[ωB97M-V//r2SCAN+rVV10] amorphous SiO₂ with 4.1 F per nm², with adsorbed NH₂, 0.69 intact molecules per nm² (remark: not checked against measurements; one small patch, and a learned potential made the glass; the surface is metastable, as it has a lower form): E_ad (negative values indicate attraction to the surface) = -0.32 eV
[RPBE-D3//r2SCAN+rVV10] thiophene adsorbed on bare Si(100), with buckled dimers (p(2×2)), 0.85 intact molecules per nm² (remark: the same calculation in r2SCAN+rVV10 missed its lab check): E_ad (negative values indicate attraction to the surface) = -1.65 eV
[ωB97M-V//r2SCAN+rVV10] AsCl₃ adsorbate on a hydroxylated α-Al₂O₃(0001) surface with a bridging OH coverage of 15.3 per nm², 0.73 intact molecules per nm² (remark: not checked against measurements): E_ad (negative values indicate attraction to the surface) = -0.80 eV
[RPBE-D3//r2SCAN+rVV10] HNMe2 adsorbed on hydroxylated monoclinic HfO2(-111), with 2.3 terminal OH and 2.3 bridging OH per nm², 0.76 intact molecules per nm² (remark: not checked against measurements): E_ad (negative values indicate attraction to the surface) = -1.34 eV
[rev-vdW-DF2] CH₃CH(CH₃)OH* on PhEt-covered Mo(110) (1.7 PhEt nm⁻²), 1.75 nm² cell, PhEt: ethylbenzene (remark: this method missed its lab check on clean surfaces; the search may have missed a lower arrangement of the layer): adsorption energy, with more negative values meaning stronger binding = -0.83 eV